First-principles data

Calculations on K2Li2SSe (space group P4mm) with r2SCAN yield a low-frequency dielectric constant of 7.9.
With AM05, we obtain for VPt$_{5}$ (space group Cmmm) (in the TiPt$_{5}$ lattice) a density of states within about 0.2 eV of the Fermi energy of 1.175 states/eV per atom, a spin polarization near E$_{F}$ of 22.61 % and a max. atomic spin moment m$_{s}$ of 0.696 μB.